Computed values

low-density amorphous InGaZnO4 (4.75 g/cm³), O atom (bonded to 1 In and 2 Zn; 3.38 Å from the defect) at interstitial H (charge -1; as a hydroxyl; nearest metals Zn at 2.4 Å, In at 2.7 Å, Ga at 3.0 Å, Zn at 3.4 Å and Zn at 4.0 Å) / LAK on r2SCAN geometries (remark: such values missed their lab check; a learned potential made the glass; metals trap two of the electrons, and in HSE06 such forms are almost never as stable as charge +1; includes a lasting rearrangement of the glass) / quadrupole coupling C_Q of ¹⁷O: 4.48 MHz